First-principles data

(CH₃)₂NNH₂* dissociation into N(CH₃)₂* and NH₂* on Cl-precovered Ru(0001) (5.9 Cl/nm²), surface cell area 1.02 nm² by r2SCAN+rVV10//rev-vdW-DF2 (remark: the same calculation in rev-vdW-DF2 missed its lab check on clean surfaces' barriers) => reaction barrier measured from the adsorbed reactant 0.67 eV, transition-state energy relative to that on the clean surface, both referenced to the gas phase 0.67 eV
zinc-blende AlAs [F-43m], vacancy of As, net spin 0 μB at charge +3 and 1 μB at charge +2 by HISS (remark: one charge is never the lowest (negative U); such barriers missed their lab check, and real ones can be far lower) => classical activation energy for hole capture at charge +2, from the CC diagram 0.00 eV, non-radiative hole-capture barrier by Marcus theory, starting from charge state +2 0.01 eV
GaN, defect pair of Sc substituting for Ga and Sc substituting for Ga (Sc_{Ga}–Sc_{Ga}), in the q = 0 charge state by r²SCAN (remark: such values missed their lab check) => N 1s XPS binding energy shift from the pristine host (initial-state approximation, one atom 1.2 Å away from the defect center) -0.74 eV, N 1s XPS binding energy shift from the pristine host (initial-state approximation, one atom 2.2 Å away from the defect center) -0.36 eV, mean initial-state N 1s binding energy shift of 2 atoms at 2.6 Å from the defect centre, relative to the pristine crystal -0.46 eV, mean initial-state N 1s binding energy shift of 2 atoms at 3.2 Å from the defect centre, relative to the pristine crystal -0.47 eV, N 1s XPS binding energy shift from the pristine host (initial-state approximation, one atom 3.5 Å away from the defect center) -0.42 eV, N 1s XPS binding energy shift from the pristine host (initial-state approximation, one atom 4.5 Å away from the defect center) 0.17 eV
cubic Ta [Im-3m], Ar randomly substituted for Ta, c = 3.0/100 per lattice site, no phonons, direction-averaged by r2SCAN + Kubo-Greenwood on PBEsol geometries (remark: many defects may have changed form on relaxing) => electrical resistivity in the T → 0 limit 23.6 μΩ cm, residual resistivity per unit defect concentration 7.9 μΩ cm per % of sites
Mg_Si at the (114)[1-10] symmetric tilt grain boundary in C11b WSi₂, areal solute density 1/0.82 nm⁻² by GGA-PBEsol (remark: not checked against measurements) => energy change on moving the solute from a substitutional site in bulk WSi₂ to the most stable segregation site -0.32 eV
MgO, defect pair of B substituting for Mg and Ti substituting for Mg (B_{Mg}–Ti_{Mg}), charge -1, spin 1, about Cs symmetry, nucleus: Ti with 6 O at 2.08 to 2.28 Å and 1 B at 2.17 Å, part of the defect and with the most spin by r2SCAN on HSE06 geometries (remark: not checked against measurements) => ⁴⁷Ti quadrupolar coupling constant -37.4 MHz
clean monoclinic HfO₂(-111) slab, surface Hf atom (bonded to 6 O, and to C of the adsorbate; 1.3 Å below the adsorbate-free surface's top heavy atom) beside intact adsorbed hexafluorobutadiene, 0.76 nm⁻² coverage by r2SCAN ΔSCF on r2SCAN+rVV10 geometries (remark: its lab check passed, but had no case like this; at best metastable, as a reacted form is lower; less sure for a transition metal in a compound) => Hf 4f7/2 relative binding energy (substrate line set to zero) -0.32 eV, initial-state contribution to the Hf 4f7/2 core-level shift relative to the substrate peak -0.33 eV, final-state term of ΔE_B(Hf 4f7/2) relative to the substrate peak 0.01 eV
a-In-Zn-O (cation ratio In:Zn = 1:3), Zn atom (bonded to 4 O; 3.30 Å from the defect) at interstitial H (charge -1; as a hydroxyl; nearest metals Zn at 2.4 Å, Zn at 2.9 Å, In at 2.9 Å, Zn at 2.9 Å and In at 3.0 Å) by r²SCAN (remark: not checked against measurements; a learned potential made the glass; it may ionize in a larger cell; metals trap two of the electrons, and in HSE06 such forms are almost never as stable as charge +1; includes a lasting rearrangement of the glass; without the cell's charged background, about 0.2 eV higher per unit of positive charge; with the core hole its sign may differ) => initial-state Zn 1s binding energy relative to the average for zinc in the defect-free film -0.04 eV, initial-state Zn 1s core-level binding energy shift relative to the same atom in the defect-free structure 0.01 eV
gas-phase protolysis Pt(CH3)(cod)F + HF → Pt(cod)F2 + CH4, cod: 1,5-cyclooctadiene by ωB97X-D3(BJ) => entropy change of the reaction at 298 K and 1 bar -13.6 J/(mol K), reaction zero-point energy change ΔE_ZPE 4.2 kJ mol⁻¹
hydroxylated monoclinic-phase ZrO₂(-111) slab with 2.3 on-top OH, 2.3 bridging OH and 2.3 H₂O per nm², reaction O-H* + Sn(NMe2)4 → O-Sn(NMe2)3* + HNMe2 (first ligand exchange), 1.33 nm² surface cell by r2SCAN+rVV10 => TS distance between the H and N atoms that become bonded 1.29 Å, TS distance between the Sn and O atoms that become bonded 2.14 Å, R(O-H) in the transition-state geometry, bond broken 1.21 Å, R(Sn-N) in the transition-state geometry, bond broken 2.14 Å, lower limit of the transition-state imaginary frequency 671 cm⁻¹
gas-phase reaction Sc(CH₃O)Br₂ + CH₃OH → Sc(CH₃O)₂Br + HBr by CCSD(T)//ωB97X-D3(BJ) (remark: the same calculation in ωB97M-V missed its lab check on transition metals' reaction enthalpies) => ΔH of reaction at 298 K 28.3 kJ mol⁻¹
a-InGaZnO (In:Ga:Zn = 5:1:6), O atom (neighbours Ga at 1.86 Å (which has 3 O), Zn at 1.96 Å (4 O), Zn at 2.02 Å (5 O), Zn at 2.03 Å (5 O); 2.9 Å from the defect) at an O vacancy (charge 0; the missing O was bonded to 1 In, 1 Ga and 2 Zn; nearest metals Ga at 1.4 Å, Zn at 1.6 Å, Zn at 1.7 Å, In at 2.7 Å and Zn at 3.3 Å) by r2SCAN with a full core hole (remark: such values missed their lab check; a learned potential made the glass) => O K-edge XANES onset shift (same atom, with defect minus without) -0.49 eV, centre-of-gravity shift of the O K-edge absorption spectrum with respect to the same atom in the defect-free cell 0.12 eV
β-Si3N4(0001) with 6.0 NH2 and 6.0 NH per nm², band of the symmetric N-H stretch of weakly hydrogen-bonded NH2 bonded to Si (2 modes per cell) at the reacting site after the step Ru(dmbd)(CO)3 → Ru(dmbd)(CO)2* + CO (dmbd = 2,3-dimethylbutadiene), 1.5 nm² cell by r2SCAN+rVV10 (remark: such values missed their lab check in r2SCAN+rVV10; the product may have lower forms) => harmonic wave number of the lowest-energy mode in the band 3508 cm⁻¹, harmonic wave number of the uppermost mode in the band 3525 cm⁻¹
trigonal Al₃Ni₂ [P-3m1], Cl randomly substituted for Ni, 6.0 defects per 100 lattice sites, i.e. 15% of the Ni sublattice by r2SCAN on PBEsol geometries (remark: the lattice partly rebuilt itself on relaxing) => electronic density of states at the Fermi energy, N(E_F) 0.23 states/(eV atom)
amorphous InGaZnO4 (cooled at 3 K/ps), O atom (neighbours Ga at 1.86 Å (which has 4 O), Ga at 1.87 Å (5 O), In at 2.17 Å (6 O); 2.9 Å from the defect) at an O vacancy holding one H (charge +1; as H on metal; the missing O was bonded to 1 In, 1 Ga and 1 Zn; nearest metals Zn at 1.8 Å, In at 2.0 Å, Ga at 2.5 Å, Ga at 3.3 Å and In at 3.7 Å) by HSE06 on r2SCAN geometries (remark: such values missed their lab check; a learned potential made the glass; the sign means little, as η is near 1) => C_Q (e²qQ/h) of ¹⁷O 4.29 MHz, EFG asymmetry parameter η 0.99
gaseous ScCl3(OMe2), name: trichloro(dimethyl ether)scandium by binary-encounter-Bethe (BEB) theory on G0W0 levels//ωB97X-D3(BJ) (remark: not checked against measurements) => total electron-impact ionization cross section at 12 eV 0.339 Å², total electron-impact ionization cross section at 15 eV 3.20 Å², total electron-impact ionization cross section at 20 eV 8.04 Å², total electron-impact ionization cross section at 30 eV 14.8 Å², total electron-impact ionization cross section at 50 eV 20.2 Å², total electron-impact ionization cross section at 70 eV 21.3 Å²